compound; space group; case; functional; remark; result; measured
FeRh2Pt3; P3m1, No. 156; -; MACE-MPA-0 (machine-learned potential); -; "stiffness matrix element C44 68.25 GPa; Poisson's ratio (Voigt–Reuss–Hill average) 0.335; polycrystalline longitudinal sound velocity 4.686 km s⁻¹; polycrystalline shear wave velocity 2.336 km s⁻¹; Debye temperature ΘD from the average sound velocity 318.5 K"; -
Nb3MoC2N2; P3m1, No. 156; -; PET-OMat-S (machine-learned potential); -; "stiffness matrix element C44 136.3 GPa; Poisson's ratio (Voigt–Reuss–Hill average) 0.288; polycrystalline longitudinal sound velocity 7.870 km s⁻¹; polycrystalline shear wave velocity 4.296 km s⁻¹; Debye temperature ΘD from the average sound velocity 643.9 K"; -
Ca2MgNi4Ga3; P-4m2, No. 115; -; SevenNet-0 (machine-learned potential); -; "stiffness matrix element C44 20.75 GPa; Poisson's ratio (Voigt–Reuss–Hill average) 0.402; polycrystalline longitudinal sound velocity 4.282 km s⁻¹; polycrystalline shear wave velocity 1.733 km s⁻¹; Debye temperature ΘD from the average sound velocity 226.4 K"; -
CdInSbS; R3m, No. 160; -; BEEF-vdW; -; "stiffness matrix element C44 14.65 GPa; Poisson's ratio (Voigt–Reuss–Hill average) 0.310; polycrystalline longitudinal sound velocity 3.494 km s⁻¹; polycrystalline shear wave velocity 1.832 km s⁻¹; Debye temperature ΘD from the average sound velocity 191.7 K"; -
VHfS4; I-4, No. 82; -; PET-OMat-S (machine-learned potential); -; "stiffness matrix element C44 7.15 GPa; Poisson's ratio (Voigt–Reuss–Hill average) 0.191; polycrystalline longitudinal sound velocity 2.206 km s⁻¹; polycrystalline shear wave velocity 1.363 km s⁻¹; Debye temperature ΘD from the average sound velocity 147.0 K"; -
Sc3Tl; Pm-3m, No. 221; -; vdW-DF-cx; -; "stiffness matrix element C44 37.57 GPa; Poisson's ratio (Voigt–Reuss–Hill average) 0.300; polycrystalline longitudinal sound velocity 4.145 km s⁻¹; polycrystalline shear wave velocity 2.215 km s⁻¹; Debye temperature ΘD from the average sound velocity 260.8 K"; -
InGa5AsP5; P3m1; -; PET-MAD-S 1.6 (machine-learned potential); -; "stiffness matrix element C44 37.87 GPa; Poisson's ratio (Voigt–Reuss–Hill average) 0.252; HV (empirical estimate) 6.552 GPa; polycrystalline longitudinal sound velocity 5.415 km s⁻¹; polycrystalline shear wave velocity 3.118 km s⁻¹; Debye temperature ΘD from the average sound velocity 370.8 K"; -
Ni3Fe4; I4/mmm, No. 139; -; MACE-MPA-0 (machine-learned potential); -; "stiffness matrix element C44 122.0 GPa; Poisson's ratio (Voigt–Reuss–Hill average) 0.371"; -
Ta8V; I4/mmm, No. 139; -; SevenNet-l3i5 (machine-learned potential); -; "stiffness matrix element C44 15.44 GPa; Poisson's ratio (Voigt–Reuss–Hill average) 0.445; polycrystalline longitudinal sound velocity 3.773 km s⁻¹; polycrystalline shear wave velocity 1.185 km s⁻¹; Debye temperature ΘD from the average sound velocity 153.6 K"; -
BiIrF6; R-3, No. 148; -; MACE-MPA-0 (machine-learned potential); -; "stiffness matrix element C44 27.73 GPa; Poisson's ratio (Voigt–Reuss–Hill average) 0.219; polycrystalline longitudinal sound velocity 2.588 km s⁻¹; polycrystalline shear wave velocity 1.552 km s⁻¹; Debye temperature ΘD from the average sound velocity 202.1 K"; -
blue gold (AuIn2); -; -; DFT-PBEsol; -; "stiffness matrix element C44 24.80 GPa; Poisson's ratio (Voigt–Reuss–Hill average) 0.357; polycrystalline longitudinal sound velocity 3.132 km s⁻¹; polycrystalline shear wave velocity 1.475 km s⁻¹; Debye temperature ΘD from the average sound velocity 173.1 K"; Debye temperature = 187 K
FeAg2Cu3Sn6; P3m1, No. 156; -; PET-OMat-S (machine-learned potential); -; "stiffness matrix element C44 30.58 GPa; Poisson's ratio (Voigt–Reuss–Hill average) 0.369; polycrystalline longitudinal sound velocity 3.362 km s⁻¹; polycrystalline shear wave velocity 1.533 km s⁻¹; Debye temperature ΘD from the average sound velocity 187.2 K"; -
AlInSi2O6; P312, No. 149; -; MACE-MPA-0+D3(BJ) (machine-learned potential); doubtful: the cell is unstable against strain in DFT; "stiffness matrix element C44 1.13 GPa; Poisson's ratio (Voigt–Reuss–Hill average) 0.307"; -
SmSnO; P4/nmm, No. 129; same cell size and shape as LuSnO; MACE-MPA-0 (machine-learned potential); -; "stiffness matrix element C44 15.44 GPa; Poisson's ratio (Voigt–Reuss–Hill average) 0.374; polycrystalline longitudinal sound velocity 4.186 km s⁻¹; polycrystalline shear wave velocity 1.878 km s⁻¹; Debye temperature ΘD from the average sound velocity 235.6 K"; -
YNiAl4Sn2; R-3m, No. 166; -; PET-OMat-S (machine-learned potential); -; "stiffness matrix element C44 39.79 GPa; Poisson's ratio (Voigt–Reuss–Hill average) 0.277; polycrystalline longitudinal sound velocity 5.045 km s⁻¹; polycrystalline shear wave velocity 2.800 km s⁻¹; Debye temperature ΘD from the average sound velocity 334.9 K"; -
Ti4AlN4; I4/m, No. 87; -; GFN1-xTB (tight binding); -; "stiffness matrix element C44 76.24 GPa; Poisson's ratio (Voigt–Reuss–Hill average) 0.305; polycrystalline longitudinal sound velocity 7.698 km s⁻¹; polycrystalline shear wave velocity 4.078 km s⁻¹; Debye temperature ΘD from the average sound velocity 644.5 K"; -
PdFe2CoNi; P4mm, No. 99; -; PET-OMat-S (machine-learned potential); -; "stiffness matrix element C44 101.9 GPa; Poisson's ratio (Voigt–Reuss–Hill average) 0.353; polycrystalline longitudinal sound velocity 5.079 km s⁻¹; polycrystalline shear wave velocity 2.418 km s⁻¹; Debye temperature ΘD from the average sound velocity 351.2 K"; -
Ti3V3Ir2; R32; -; MACE-MPA-0 (machine-learned potential); -; "stiffness matrix element C44 63.01 GPa; Poisson's ratio (Voigt–Reuss–Hill average) 0.336; polycrystalline longitudinal sound velocity 5.095 km s⁻¹; polycrystalline shear wave velocity 2.533 km s⁻¹; Debye temperature ΘD from the average sound velocity 348.8 K"; -
BaPb2Te3; P-3m1; -; PET-MAD-S 1.6 (machine-learned potential); -; "stiffness matrix element C44 32.75 GPa; Poisson's ratio (Voigt–Reuss–Hill average) 0.266; polycrystalline longitudinal sound velocity 3.040 km s⁻¹; polycrystalline shear wave velocity 1.718 km s⁻¹; Debye temperature ΘD from the average sound velocity 169.7 K"; -
Ni2AuIn; P4/mmm, No. 123; -; MACE-MPA-0 (machine-learned potential); -; "stiffness matrix element C44 83.24 GPa; Poisson's ratio (Voigt–Reuss–Hill average) 0.334; polycrystalline longitudinal sound velocity 4.123 km s⁻¹; polycrystalline shear wave velocity 2.057 km s⁻¹; Debye temperature ΘD from the average sound velocity 279.3 K"; -
KLaIn2Cl6; R3; -; MACE-MPA-0 (machine-learned potential); -; "stiffness matrix element C44 3.25 GPa; Poisson's ratio (Voigt–Reuss–Hill average) 0.405; polycrystalline longitudinal sound velocity 2.339 km s⁻¹; polycrystalline shear wave velocity 0.933 km s⁻¹; Debye temperature ΘD from the average sound velocity 94.63 K"; -
BaCaSn2O6; P4/mmm; -; MACE-MPA-0 (machine-learned potential); -; "stiffness matrix element C44 69.53 GPa; Poisson's ratio (Voigt–Reuss–Hill average) 0.262; polycrystalline longitudinal sound velocity 6.417 km s⁻¹; polycrystalline shear wave velocity 3.642 km s⁻¹; Debye temperature ΘD from the average sound velocity 499.7 K"; -
HgMgSeTe; P-4m2; -; PET-OMat-S (machine-learned potential); -; "stiffness matrix element C44 19.25 GPa; Poisson's ratio (Voigt–Reuss–Hill average) 0.335; polycrystalline longitudinal sound velocity 3.211 km s⁻¹; polycrystalline shear wave velocity 1.600 km s⁻¹; Debye temperature ΘD from the average sound velocity 168.3 K"; -
Sc2YAlO6; R-3, No. 148; -; SevenNet-0 (machine-learned potential); -; "stiffness matrix element C44 55.71 GPa; Poisson's ratio (Voigt–Reuss–Hill average) 0.276; polycrystalline longitudinal sound velocity 7.692 km s⁻¹; polycrystalline shear wave velocity 4.279 km s⁻¹; Debye temperature ΘD from the average sound velocity 618.1 K"; -
BaCu2Al; R-3m, No. 166; -; SevenNet-l3i5 (machine-learned potential); -; "stiffness matrix element C44 9.09 GPa; Poisson's ratio (Voigt–Reuss–Hill average) 0.337"; -
Hf2VCr2N5; R3m, No. 160; -; SevenNet-l3i5 (machine-learned potential); -; "stiffness matrix element C44 56.86 GPa; Poisson's ratio (Voigt–Reuss–Hill average) 0.384; polycrystalline longitudinal sound velocity 5.556 km s⁻¹; polycrystalline shear wave velocity 2.414 km s⁻¹; Debye temperature ΘD from the average sound velocity 378.4 K"; -
Nb2Fe3Al; P4/mmm; -; PET-OMat-S (machine-learned potential); -; "stiffness matrix element C44 70.70 GPa; Poisson's ratio (Voigt–Reuss–Hill average) 0.323; polycrystalline longitudinal sound velocity 6.036 km s⁻¹; polycrystalline shear wave velocity 3.084 km s⁻¹; Debye temperature ΘD from the average sound velocity 430.6 K"; -
MgAl2N; P63/mmc, No. 194; -; SevenNet-0 (machine-learned potential); doubtful: it relaxed to a cell whose proportions differ from the given one's by over 8%; "stiffness matrix element C44 5.84 GPa; Poisson's ratio (Voigt–Reuss–Hill average) 0.432; polycrystalline longitudinal sound velocity 6.133 km s⁻¹; polycrystalline shear wave velocity 2.127 km s⁻¹; Debye temperature ΘD from the average sound velocity 294.2 K"; -
Hf2V3Rh; R-3m, No. 166; -; SevenNet-0 (machine-learned potential); -; "stiffness matrix element C44 19.13 GPa; Poisson's ratio (Voigt–Reuss–Hill average) 0.430; polycrystalline longitudinal sound velocity 4.412 km s⁻¹; polycrystalline shear wave velocity 1.550 km s⁻¹; Debye temperature ΘD from the average sound velocity 205.9 K"; -